Calculated properties

Crystal, Space group, System, Theory, Remark, Result
"amorphous WO3 surface bearing 4.1 OH groups per square nanometer, a model of the native oxide on W metal", -, "bis(acetylacetonato)dicarbonylruthenium adsorbed, 1.46 nm² supercell, gas pressure 10 Pa", transition-state theory on HSE06-D3(BJ)//r2SCAN+rVV10, not checked against measurements; one patch of a glass that a learned potential made, "log10 of the equilibrium fractional coverage by the intact molecule, ignoring reactions (250 °C) -5.1"
tin on the gallium site near the interface of a-Al2O3 on a-InGa3Zn2O8, -, 0.7 Å into the a-InGa3Zn2O8 from interface 1, TASK, one site in one model; a metastable level in HSE06; the glass itself may hold the carrier; includes a wider rearrangement of the stack; the same calculation in HSE06 missed its lab check, transition level above valence band of amorphous InGa3Zn2O8 (0/-1) 1.88 eV
the reaction Si2H6* → 2 SiH3* on Mo(110) precovered with 3.6 Br per nm², -, 1.12 nm² cell, optB88-vdW//rev-vdW-DF2, "the same calculation in rev-vdW-DF2 missed its lab check on clean surfaces' barriers; it may split as it lands; only an estimate, as no saddle converged; further bonds break past the saddle; the top lies below the separated reactants or products", activation barrier from the adsorbed reactant -0.01 eV
bare (10-10) face of GaN, -, "surface Ga atom (bonded to 4 N, and to Mo of the adsorbate; 1.2 Å below the adsorbate-free surface's top heavy atom) beside the adsorbed product of the step MoO2Cl2 → MoO2Cl* + Cl*, at a coverage of 1.01/nm²", PBEsol ΔSCF on r2SCAN+rVV10 geometries, "its lab check passed, but had no case like this; the product may have lower forms", core-level Ga 2p3/2 binding-energy shift (relative to the substrate's own line) 0.49 eV
"free-standing TiO2 in the rutile structure (P42/mnm, (110) slab, thickness = 4 cation layers)", -, "2×1 cell, with 1 × (O replaced by 2 F) on each face per 38 Å² cell", r2SCAN+rVV10, not checked against measurements; these methods wrongly put other TiO2 phases below rutile, energy relative to the bulk rutile (P42/mnm) phase and free HF and H2O at 0 K 50.1 meV per cation
Ru(0001) (clean surface), -, "bis(cyclopentadienyl)ruthenium adsorbed on a full inhibitor layer of trimethoxy(propyl)silane (bound by Si(nPr)(OMe)3 → SiC6H15O3* + ½ H2; 1.9 per nm²), less one molecule per cell,, slab cell with a surface area of 1.57 nm²", r2SCAN+rVV10, not checked against measurements; it binds more strongly between the inhibitors, molecular adsorption energy (negative if bound) -1.04 eV
gaseous CoCl2(C2H4), -, -, ωB97M-V//PBE0-D3(BJ), -, ground-state spin multiplicity 4
intermediate in the aqueous oxidation of the Si-Si bond of Si(SiH3)F2-SiH3 (a cluster model of silicon) by H2O2 with HF, -, "3 further explicit waters, etchant at 1 mol/L, its parts already together, multistep oxidation; at this point: adduct", B3LYP-D4/C-PCM, -, Si-Si distance (bond to the leaving group) 2.363 Å; Si-O distance (new bond) 1.888 Å; angle between the new bond and the bond to the leaving group 87 degrees
Cu, Fm-3m, "cleavage through a sheet of interstitial H in the (111) plane, 18.09 H per nm² or 1 per primitive cell of the plane, neutral cell, cut between atomic planes 2.06 Å apart, with H on the relaxed surface after cleaving", r2SCAN meta-GGA, -, work function (of the face with H) 4.87 eV
carbon solute at the Σ5 (310)[001] coincidence-site-lattice symmetric tilt boundary in bcc niobium, -, "energetically preferred site, 0.86 nm² of boundary area per solute atom", r2SCAN meta-GGA, "the two sides sheared, so it depends on the coverage", shortest C-Nb distance from the solute 2.28 Å; Bader charge of the C solute -1.81 e; Voronoi volume of the C solute 11.2 Å³
an isolated pair of neutral Rh and W atoms, -, "lowest electronic state found, classical scattering by the repulsive part of the potential, by centre-of-mass energy", scalar-relativistic PBE0, not checked against measurements, momentum-transfer cross section (at 100 eV) 4.75 Å²; momentum-transfer cross section (at 300 eV) 3.25 Å²; momentum-transfer cross section (at 1000 eV) 1.95 Å²; momentum-transfer cross section (at 3000 eV) 1.11 Å²
CH3CH(CH3)CH(CH3)CH3 adsorbed on Ru/Si-terminated CsCl-type RuSi(110), -, -, detailed balance with unit sticking on optB88-vdW//rev-vdW-DF2, the same calculation in rev-vdW-DF2 missed its lab check on binding energies, log10 of the desorption rate constant in s⁻¹ (200 °C) 9.3; log10 of the desorption rate constant in s⁻¹ (300 °C) 10.5; log10 of the desorption rate constant in s⁻¹ (400 °C) 11.3
the gas-phase ligand exchange TiBr4 + Al(CH3)2Cl → TiBr3Cl + Al(CH3)2Br, -, -, collision-limit rate theory on ωB97M-V//ωB97X-D3(BJ), "not checked against measurements; no saddle was found, and the real rate may be far lower", "log10 of an upper bound on the rate constant in cm³ molecule⁻¹ s⁻¹ (100 °C, high-pressure limit) -9.7; log10 of an upper bound on the rate constant in cm³ molecule⁻¹ s⁻¹ (200 °C, high-pressure limit) -9.6; log10 of an upper bound on the rate constant in cm³ molecule⁻¹ s⁻¹ (300 °C, high-pressure limit) -9.6; log10 of an upper bound on the rate constant in cm³ molecule⁻¹ s⁻¹ (400 °C, high-pressure limit) -9.5"
gas-phase dissociative ionization e⁻ + Te(OH)(OMe) → Te(OMe) + OH⁺ + 2 e⁻, -, -, ωB97M-V//ωB97X-D3(BJ), not checked against measurements, thermochemical threshold energy at 0 K 15.80 eV
extra calcium atom in fluorosilicate glass (SiOF) with F content of 7%, -, "charge state 0, averaged over the lowest-energy site in each cell", DD-PBE0 on r2SCAN geometries, not checked against measurements; the glass is a bond-switching model, solution energy (against a free Ca atom) -1.79 eV
the gas-phase dissociative ionization e⁻ + MoCpH(CO) → MoCp(CO) + H⁺ + 2 e⁻, -, -, PBE0-D3(BJ)//ωB97X-D3(BJ), not checked against measurements; a ground state's spin is unsure, thermochemical threshold energy at 0 K 16.23 eV
gaseous MoO(OMe)2⁻, -, "doublet, anion of: dimethoxooxomolybdenum", r2SCAN-D4//ωB97X-D3(BJ), -, electronic energy of the quartet relative to the doublet 0.19 eV
gas-phase reaction PMe → P + Me, -, -, ωB97M(2)//PBE0-D3(BJ), -, bond dissociation enthalpy at 298 K 264.6 kJ/mol
LaScO3 with the perovskite structure, -, "P21/m film in (001) orientation, strained -2% along both in-plane directions, a ≤ b in the pseudocubic basis", DFT (PBEsol), not checked against measurements, lattice constant a 3.947 Å; lattice constant b 3.947 Å; lattice constant c 4.100 Å; volume per formula unit 63.84 Å³; mean bond angle at the anions that join octahedra 148.1 degrees; largest deviation of a cell angle from 90° 1.1 degrees
FSG (SiOF) with 7 at.% F (modeled as Si36F8O68), -, "one He atom, most favorable site in one cell, center to nearest glass atom 3.01 Å before insertion, shortest contact after insertion 3.01 Å for He–F", r2SCAN+rVV10, not checked against measurements; the glass is a bond-switching model, "solution energy (from the free gas, negative if bound) -0.04 eV; zero-point correction to the solution energy 0.01 eV"
free-standing (01-12)-cut membrane of corundum-structured Ga2O3 (R-3c) comprising 8 cationic layers, -, "HF adsorbed on both surfaces at 1 per 27 Å² each, indexed to lattice parameters 5.0, 5.0 and 13.4 Å", r2SCAN+rVV10, not checked against measurements, "surface energy (mean of both faces, relative to the crystal and free HF at 0 K) 0.62 J/m2; energy relative to the bulk β (C2/m) phase and free HF at 0 K 128.1 meV per cation; energy of the crystal that it was cut from relative to the bulk β (C2/m) phase -1.3 meV per cation; energy change from the bare film (per HF taken up, negative if favorable) -1.921 eV"
reaction Ir(EtCp)* + O* → Ir* + cyclo[C(CH2CH3)(O)CHCHCHCH]* on Ir(211), -, -, harmonic transition-state theory on r2SCAN+rVV10//rev-vdW-DF2, "the same calculation in rev-vdW-DF2 missed its lab check on barriers; the saddle is only one stage's, and another may be higher; DFT didn't follow the whole path", "log10 of the forward rate constant in s⁻¹ (200 °C, per site at unit coverages) -19.4; log10 of the forward rate constant in s⁻¹ (300 °C, per site at unit coverages) -13.9; log10 of the forward rate constant in s⁻¹ (400 °C, per site at unit coverages) -10.1; log10 of the backward rate constant in s⁻¹ (300 °C, per site at unit coverages) -3.7"
alpha-Ge, -, "interstitial arsenic (As_i), charge state -1, free-carrier scattering neglected", r2SCAN + T-matrix and Boltzmann transport, "this method missed its lab check on dopants that give free carriers; rough, as an atom is too loosely held to be harmonic", threshold defect concentration (lowering the lattice thermal conductivity at 300 K by 10%) 4.6e+18 cm⁻³; threshold defect concentration (lowering the lattice thermal conductivity at 300 K by 50%) 8.3e+19 cm⁻³
a-SiO2 with OH coverage of 4.1 nm⁻², -, "surface Si atom (bonded to 3 O, and to O of the adsorbate; 1.6 Å below the adsorbate-free surface's top heavy atom) beside reacted Hf(OEt)4 (split into C6H15HfO3 (on O) and C2H5O (on Si)), at a coverage of 0.34/nm²", r2SCAN on r2SCAN+rVV10 geometries, "one small patch, and a learned potential made the glass; the surface is metastable, as it has a lower form; other products may be lower", "Bader charge of Si (ground state) 3.23 e; Bader charge of Si (with the core hole, counting its charge) 3.49 e"
PV2, No. 62, -, r2SCAN+rVV10//rev-vdW-DF2, not checked against measurements, harmonic free energy of formation at 200 °C (from solid V and black phosphorus) -0.855 eV/atom; harmonic free energy of formation at 300 °C (from solid V and black phosphorus) -0.848 eV/atom; harmonic free energy of formation at 400 °C (from solid V and black phosphorus) -0.841 eV/atom
V_Ta in a-Ta39Al14N47, -, averaged over sites, r2SCAN meta-GGA, not checked against measurements; a learned potential made the glass; sites were chosen for an easy hop of the host's atom, formation energy (against bulk Ta) 2.61 eV
native copper oxide modeled as Cu2O(100) with 5.6 bridging OH nm⁻², -, "reaction Ta(NMe2)5 → Ta(NMe2)4* + NMe2* (with further changes of bonds; Ta(NMe2)5 = pentakis(dimethylamido)tantalum), 1.43 nm² supercell, gas pressure 10 Pa", transition-state theory on HSE06-D3(BJ)//r2SCAN+rVV10, "r2SCAN+rVV10 missed its lab check on sticking probabilities; other bonds change too; the product can fall back, so it assumes a further step that takes 1 s; the saddle may be that of another motion; with estimated vibrations", "log10 of the net rate per site in s⁻¹, ignoring competing reactions (150 °C) 2.9; log10 of the net rate per site in s⁻¹, ignoring competing reactions (250 °C) 1.8; log10 of the net rate per site in s⁻¹, ignoring competing reactions (350 °C) 0.2; log10 of the net rate per site in s⁻¹, ignoring competing reactions (450 °C) -2.1"
gaseous V(NMe2)4⁻, -, "triplet, anion of: tetrakis(dimethylamido)vanadium", r2SCAN-D4//ωB97X-D3(BJ), "the singlet is spin-contaminated, so the true gap is probably about twice this", electronic energy of the singlet relative to the triplet 0.52 eV
BaGe3, No. 194, at the r2SCAN equilibrium geometry, r2SCAN + SOC, -, ballistic conductance per area (across the (0001) plane) 0.673 ×10¹⁵ S/m²; ballistic conductance per area (across the (10-10) plane) 0.182 ×10¹⁵ S/m²; ballistic conductance per area (across the (11-20) plane) 0.188 ×10¹⁵ S/m²; ballistic conductance per area (across the (10-11) plane) 0.553 ×10¹⁵ S/m²
perovskite SrTiO3, -, "(110) film clamped to the lattice of LaNiO3, space group Imma, pseudocubic axes a ≤ b, single domain at 0 K and fixed strain", DFT-LDA, the same calculation in r2SCAN+rVV10 missed its lab check; functionals disagree over twofold along one direction; functionals disagree on whether it's polar; omits the quantum motion that keeps real SrTiO3 non-polar, lowest principal static permittivity 83.3; middle principal static permittivity 434; highest principal static permittivity 482
hydroxylated m-HfO2(001) (7.6 bridging OH/nm²) after adsorption of 0.9 HCl/nm², -, "removal of one surface atom as H2O(g), A = 1.05 nm² per surface cell", HSE06//r2SCAN+rVV10, not checked against measurements; an upper bound, "removal energy (at the easiest site found, with any ligands taken from the surface) 1.34 eV"
C-type O3Y2, -, "nitrogen substitutional on oxygen adjacent to a fluorine substitutional on oxygen (N_O–F_O), C1-symmetric defect with net charge 0", r2SCAN meta-GGA, -, mean distance from N to 4 Y neighbours (for the defect's N) 2.243 Å; mean distance from F to 2 Y neighbours (for the defect's F) 2.337 Å; net spin moment 0 μB